Calculated properties

ZrAlMoN3 (I4mm), (110) surface, 8.6 Å film by DFT-r2SCAN -> work function 2.92 eV